Calculated properties

According to transition-state theory on HSE06-D3(BJ)//r2SCAN+rVV10, the reaction O-H* + MoO2Cl2 → O-MoO2Cl* + HCl at a full inhibitor layer of trimethoxy(propyl)silane (bound by Si(nPr)(OMe)3 + H* → SiC5H13O2* + CH4O; 2.0 per nm²) on a-TiO<sub>2</sub> (4.1 OH/nm²) (1.46 nm² surface unit cell, gas-phase pressure of 10 Pa) (remark: not checked against measurements; from a constrained structure, not a true saddle; one patch of a glass that a learned potential made; the products lie above the transition state; with estimated vibrations) has a common logarithm of the net per-site reaction rate in s⁻¹ at 250 °C, competition from other reactions ignored of 4.2, a common logarithm of the net per-site reaction rate in s⁻¹ at 400 °C, competition from other reactions ignored of 4.2 and a common logarithm of the net per-site reaction rate in s⁻¹ at 550 °C, competition from other reactions ignored of 4.0.